Computed values

* tetragonal SrTiO3(001) with SrO termination, initially bare, after uptake of 2.5 HBr/nm², removal of one surface atom as H2O(g), 1.21 nm² cell: r²SCAN+rVV10 (remark: not checked against measurements; an upper bound) ΔE_rem (minimum over sites found, any ligands supplied by the surface) 1.34 eV
* initially bare Ir(100), after adsorbing 10.2 Cl per nm², removal of one surface atom as IrCl(g), 1.18 nm² cell: rev-vdW-DF2//r²SCAN+rVV10 (remark: not checked against measurements; an upper bound) ΔE_rem (minimum over sites found, any ligands supplied by the surface) 7.09 eV
* H-terminated Ge(110) surface, one H atop each top Ge atom, after Br substitution of 4.4 H nm⁻², removal of one surface atom as GeBr4(g), 1.36 nm² cell: HSE06//r²SCAN+rVV10 (remark: not checked against measurements; an upper bound) ΔE_rem (minimum over sites found, any ligands supplied by the surface) 4.86 eV
* silicon (111) surface, initially bare with a (2×2) adatom and rest-atom structure, with 7.8 × 10¹⁴ Cl atoms/cm² adsorbed, removal of one surface atom as SiCl2(g), 1.53 nm² cell: r²SCAN+rVV10 (remark: not checked against measurements; a rebuilt layer, which a real surface needn't reach; an upper bound) ΔE_rem (minimum over sites found, any ligands supplied by the surface) 3.74 eV
* 19.6 O atoms nm⁻² on initially bare Si0.5Ge0.5(100) with p(2×2) buckled dimers, removal of one surface atom as SiO(g), 1.23 nm² cell: RPBE//r²SCAN+rVV10 (remark: not checked against measurements; a rebuilt layer, which a real surface needn't reach; an upper bound; one random arrangement of the alloy) ΔE_rem (minimum over sites found, any ligands supplied by the surface) 3.69 eV
* initially bare ZrN(100) after substitution of 4.8 N/nm² by O, removal of one surface atom as ZrO2(g), 0.84 nm² cell: r²SCAN+rVV10 (remark: not checked against measurements; an upper bound; r2SCAN+rVV10's magnetism here may be an artefact) ΔE_rem (minimum over sites found, any ligands supplied by the surface) 10.25 eV
* 4H-SiC(0001) with each top Si singly capped by H, 9.2 H per nm² of which are replaced by Cl, removal of one surface atom as SiCl(g), 0.98 nm² cell: HSE06//r²SCAN+rVV10 (remark: not checked against measurements; a rebuilt layer, which a real surface needn't reach; an upper bound; on the hexagonally stacked one of this polytype's two terraces) ΔE_rem (minimum over sites found, any ligands supplied by the surface) 8.19 eV
* I adsorbed on clean InP(110), coverage 8.2 nm⁻², removal of one surface atom as InI3(g), 1.47 nm² cell: rev-vdW-DF2//r²SCAN+rVV10 (remark: not checked against measurements; a rebuilt layer, which a real surface needn't reach; an upper bound) ΔE_rem (minimum over sites found, any ligands supplied by the surface) 0.78 eV
* Cl adsorbed on clean In0.5Ga0.5As(110), coverage 4.1 nm⁻², removal of one surface atom as AsCl3(g), 1.46 nm² cell: rev-vdW-DF2//r²SCAN+rVV10 (remark: not checked against measurements; a rebuilt layer, which a real surface needn't reach; an upper bound; the alloy is an ordered stand-in) ΔE_rem (minimum over sites found, any ligands supplied by the surface) 2.72 eV
* F adsorbed on clean GaAs(110), coverage 5.9 nm⁻², removal of one surface atom as GaF(g), 1.35 nm² cell: r²SCAN+rVV10 (remark: not checked against measurements; a rebuilt layer, which a real surface needn't reach; an upper bound) ΔE_rem (minimum over sites found, any ligands supplied by the surface) 2.68 eV
* amorphous Si2N2O functionalized with 1.7 NH2, 3.4 OH and 3.4 NH nm⁻², plus 6.8 adsorbed HCl nm⁻², removal of one surface atom as H2O(g), 1.18 nm² cell: r²SCAN+rVV10 (remark: not checked against measurements; a rebuilt layer, which a real surface needn't reach; an upper bound; one patch of a glass that a learned potential made; the starting surface has a lower form) ΔE_rem (minimum over sites found, any ligands supplied by the surface) 1.63 eV
* silver (111) surface, bare before adsorption, with 10.4 × 10¹⁴ O atoms/cm² adsorbed, removal of one surface atom as AgO(g), 0.86 nm² cell: RPBE//r²SCAN+rVV10 (remark: not checked against measurements; a rebuilt layer, which a real surface needn't reach; an upper bound) ΔE_rem (minimum over sites found, any ligands supplied by the surface) 2.57 eV
* (0001) surface of α-quartz SiO2 with 9.7 F per nm², then 1.4 HF per nm² adsorbed, removal of one surface atom as SiF4(g), 1.44 nm² cell: r²SCAN+rVV10 (remark: not checked against measurements; a rebuilt layer, which a real surface needn't reach; an upper bound) ΔE_rem (minimum over sites found, any ligands supplied by the surface) 2.21 eV
* AlN(10-10) carrying 8.6 × 10¹⁴ HCl cm⁻² on a termination of one OH per top Al and one H per top N, removal of one surface atom as NH3(g), 0.93 nm² cell: rev-vdW-DF2//r²SCAN+rVV10 (remark: not checked against measurements; a rebuilt layer, which a real surface needn't reach; an upper bound; the starting surface has a lower form) ΔE_rem (minimum over sites found, any ligands supplied by the surface) 1.71 eV
* diamond(111), with one H on each top C atom, after adsorbing 2.3 H per nm², removal of one surface atom as CH2(g), 0.88 nm² cell: rev-vdW-DF2//r²SCAN+rVV10 (remark: not checked against measurements; a rebuilt layer, which a real surface needn't reach; an upper bound) ΔE_rem (minimum over sites found, any ligands supplied by the surface) 5.89 eV
* GaN(10-10) carrying 6.1 × 10¹⁴ HF cm⁻² on a termination of one NH2 per top Ga and one H per top N, removal of one surface atom as GaF3(g), 0.99 nm² cell: rev-vdW-DF2//r²SCAN+rVV10 (remark: not checked against measurements; an upper bound) ΔE_rem (minimum over sites found, any ligands supplied by the surface) 4.45 eV
* gold (111) surface, bare before adsorption, with 13.7 × 10¹⁴ F atoms/cm² adsorbed, removal of one surface atom as AuF(g), 0.87 nm² cell: r²SCAN+rVV10 (remark: not checked against measurements; a rebuilt layer, which a real surface needn't reach; an upper bound) ΔE_rem (minimum over sites found, any ligands supplied by the surface) 3.40 eV
* initially bare bixbyite In2O3(111) surface at an adsorbed HBr coverage of 5.1 nm⁻², removal of one surface atom as InBr3(g), 1.78 nm² cell: HSE06//r²SCAN+rVV10 (remark: not checked against measurements; a rebuilt layer, which a real surface needn't reach; an upper bound) ΔE_rem (minimum over sites found, any ligands supplied by the surface) 1.47 eV
* hydroxylated monoclinic ZrO2(001) with 7.5 μ-OH per nm², after adsorbing 3.7 HCl/nm², removal of one surface atom as H2O(g), 1.07 nm² cell: RPBE//r²SCAN+rVV10 (remark: not checked against measurements; an upper bound) ΔE_rem (minimum over sites found, any ligands supplied by the surface) 0.36 eV
* initially bare NbN(100) after substitution of 2.6 N/nm² by O, removal of one surface atom as NbO(g), 0.78 nm² cell: RPBE//r²SCAN+rVV10 (remark: not checked against measurements; a rebuilt layer, which a real surface needn't reach; an upper bound) ΔE_rem (minimum over sites found, any ligands supplied by the surface) 5.66 eV
* initially bare anatase TiO2(001), after adsorbing 1.6 HBr per nm², removal of one surface atom as H2O(g), 1.28 nm² cell: RPBE//r²SCAN+rVV10 (remark: not checked against measurements; a rebuilt layer, which a real surface needn't reach; an upper bound; the starting surface has a lower form) ΔE_rem (minimum over sites found, any ligands supplied by the surface) 1.16 eV
* F/O/Ru(0001) coadsorption system (15.9 F/nm² added to 1/4 ML of hcp-site O in a 2×2 pattern), removal of one surface atom as RuO2F2(g), 1.01 nm² cell: RPBE//r²SCAN+rVV10 (remark: not checked against measurements; a rebuilt layer, which a real surface needn't reach; an upper bound) ΔE_rem (minimum over sites found, any ligands supplied by the surface) 0.65 eV
* initially bare Ta(110), after adsorbing 4.3 Cl per nm², removal of one surface atom as Ta(g), 0.92 nm² cell: RPBE//r²SCAN+rVV10 (remark: not checked against measurements; an upper bound) ΔE_rem (minimum over sites found, any ligands supplied by the surface) 8.38 eV
* pristine monoclinic HfO2(-111) slab after adding 10.7 HBr per nm² as adsorbate, removal of one surface atom as HfBr4(g), 1.31 nm² cell: r²SCAN+rVV10 (remark: not checked against measurements; a rebuilt layer, which a real surface needn't reach; an upper bound) ΔE_rem (minimum over sites found, any ligands supplied by the surface) 3.82 eV
* bare HfN(100) surface, removal of one surface atom as Hf(g), 0.81 nm² cell: rev-vdW-DF2//r²SCAN+rVV10 (remark: not checked against measurements; an upper bound) ΔE_rem (minimum over sites found, any ligands supplied by the surface) 8.72 eV
* rhodium (111) surface, bare before adsorption, with 4.0 × 10¹⁴ I atoms/cm² adsorbed, removal of one surface atom as Rh(g), 0.75 nm² cell: r²SCAN+rVV10 (remark: not checked against measurements; an upper bound; r2SCAN+rVV10's magnetism here may be an artefact) ΔE_rem (minimum over sites found, any ligands supplied by the surface) 6.96 eV
* rearranged form of fluorinated hexagonal La2O3(0001), with F, after adsorbing 1.7 HF per nm², removal of one surface atom as LaF3(g), 1.20 nm² cell: RPBE//r²SCAN+rVV10 (remark: not checked against measurements; a rebuilt layer, which a real surface needn't reach; an upper bound) ΔE_rem (minimum over sites found, any ligands supplied by the surface) 3.00 eV